DFT results

1. CoZn in C2221, (310) surface: r²SCAN surface energy 1.80 J/m²
2. LaMg₁₂ in I4/mmm, No. 139, (111) facet: r²SCAN surface energy 0.84 J/m²
3. K₂ZnV₂O₇ in P4̄2₁m, No. 113, (101) facet: r²SCAN+rVV10 surface energy 0.53 J/m²
4. InSbS in C2/m, No. 12, (100) facet: r²SCAN+rVV10 surface energy 0.16 J/m²